Simulation summary

## ZrLi2K2Te4 (C222, no. 21), vanadium replacing Zr, 1 in 4
HSE06 hybrid DFT results
remark: doubtful: the step to a band edge, which was taken from another method's bands, may not hold here
calculated widest gap near the Fermi level: 1.809 eV
calculated gap between filled and empty levels: 1.809 eV

## TiHf2NbTe8 (P1), P substituting for Te (site 8 of 8), 1 in 16
DFT-LDA results
remark: doubtful: it includes the strain energy of another functional's geometry
substitution energy: 0.27 eV

## (110)-oriented RhNaRb2F6 surface (Fm-3m, no. 225), 6.0 Å film
DFT-LDA results
electron affinity: 3.10 eV

## BiInMg14 (P-6m2, no. 187), neutral In interstitial, 48-atom cell
r²SCAN+SOC results
density of states within about 0.4 eV of the Fermi level: 0.400 states/eV per atom

## anti-B-sesquioxide-type Mg3N2 (C2/m), (100) surface, 15.3 Å film
HSE06 hybrid DFT results
calculated band gap: 1.60 eV
lab value: bulk Mg3N2 (anti-bixbyite, Ia-3): band gap 2.8 eV

## LiGeBiTe3 (P3m1, no. 156), Sn replacing Bi, 1 in 4
DFT (PBEsol) results
substitution energy: 0.11 eV

## ZnMg3Se4 (I-42m, no. 121)
DFT (PBEsol) results
bulk modulus: 52 GPa

## BaGe7P12 (R-3, no. 148), Al replacing Ge (6-fold site), 1 in 14
mBEEF results
remark: doubtful: it includes the strain energy of another functional's geometry
substitution energy: -0.79 eV

## Sc6SbSe5 (C2/m, no. 12), S replacing Se (site 1 of 3), 1 in 20
BEEF-vdW results
remark: doubtful: it includes the strain energy of another functional's geometry
substitution energy: -0.78 eV

## YPt2Pd3 (C2/m), Zn substituting for Pt (next to 6 Pd and 6 Pt), 1 in 12
PET-OMat-S (machine-learned potential) results
substitution energy: -0.57 eV

## ZrCoSi (Pnma), (010) surface, 5.7 Å film
r2SCAN meta-GGA results
mean distance to the nearest neighbour: 2.414 Å
distance between the film's outermost nuclei: 3.997 Å
shortest distance between two atoms: 2.300 Å

## CoSb2O3Br2, 2D sheet
vdW-DF2 results
remark: not the ground state
calculated widest gap near the Fermi level: 0.948 eV
calculated gap between filled and empty levels: 0.948 eV

## CuBC4N4 (P-43m), Te substituting for Cu, 1 in 4
DFT (PBEsol) results
substitution energy: 3.43 eV

## TiZrGe2O8 (Cm, no. 8), neutral O vacancy defect (site 1 of 8), 36-atom cell
DD-RSH-CAM results
calculated widest gap near the Fermi level: 4.066 eV
calculated gap between filled and empty levels: 4.066 eV

## wurtzite indium nitride, P replacing In, 1 in 24
HSE06 hybrid DFT results
remark: doubtful: it includes the strain energy of another functional's geometry
substitution energy: 0.21 eV

## RuCoCu (P-3m1)
DFT (PBEsol) results
transverse speed of sound in a polycrystal: 3.150 km/s
elastic Debye temperature: 459.4 K

## MoTi2S6, 2D sheet
r2SCAN meta-GGA results
lattice constant a: 5.721 Å
mean distance to the nearest neighbour: 2.409 Å
height between the outermost atoms: 3.014 Å
mean distance from Ti to its 6 nearest neighbours: 2.447 Å

## SnCo2Zr2 (Cmmm, no. 65)
DFT-LDA results
volume: 16.6 Å³/atom

## (110)-oriented Ni4Fe3Mn3 surface (P4/mmm, no. 123), 3.5 Å film
HSE06 hybrid DFT results
density of states within about 0.2 eV of the Fermi level: 0.247 states/eV per atom
spin polarisation near the Fermi level: 14.89 %
largest spin moment on one atom: 4.167 μB

## manganese (Mn) (P63/mmc, no. 194), (0001) surface, 5.9 Å film
r2SCAN meta-GGA results
mean distance to the nearest neighbour: 2.396 Å
distance between the film's outermost nuclei: 3.861 Å
shortest distance between two atoms: 2.396 Å

## Al6GaPAs6 (R3m, no. 160), neutral Al interstitial, 42-atom cell
r2SCAN meta-GGA results
largest shift of a host atom: 1.685 Å

## (10-11)-oriented CrV4 surface (R-3m, no. 166), 3.4 Å film
SevenNet-0 (machine-learned potential) results
surface energy: 3.48 J/m2

## (11-20)-oriented CdMgS2 surface (R3m, no. 160), 10.2 Å film
HSE06 hybrid DFT results
calculated band gap: 3.18 eV

## (001)-oriented CsF2 surface (I4/mmm, no. 139), 17.8 Å film
DFT-LDA results
density of states within about 0.2 eV of the Fermi level: 0.499 states/eV per atom